Q: What does harmonic transition-state theory on r2SCAN+rVV10//rev-vdW-DF2 give for CH₃CH₂C(O)CHCHCHCH* + O* → CH₃CH₂C(O)CHCHCHC* + OH* on Ru(0001) (remark: the same calculation in rev-vdW-DF2 missed its lab check on barriers)?
A: The log10 of the forward rate coefficient in s⁻¹ per surface site at 200 °C, for unit coverages of the reactants is -3.2, the log10 of the forward rate coefficient in s⁻¹ per surface site at 300 °C, for unit coverages of the reactants is -0.4, the log10 of the forward rate coefficient in s⁻¹ per surface site at 400 °C, for unit coverages of the reactants is 1.7 and the lg(k_rev/s⁻¹) at 300 °C, site-normalised, unit coverages is 3.1.